Calculated properties

According to PBEsol, the point defect B_Si in HfSiO4 in F-43m, #216 (1 in 4) has a total spin moment per cell of 1 Bohr magnetons and a highest spin moment of any atom of 0.123 Bohr magnetons.